DFT results

| Compound | Symmetry | Case | Theory | d_min(P-Al) [Å] | d(P–nearest ideal Al site) [Å] |
|---|---|---|---|---|---|
| copper dialuminide | I4/mcm | phosphorus in an interstitial position (P_i), most stable position, P coordination: 4 Al | r2SCAN meta-GGA | 2.29 | 1.81 |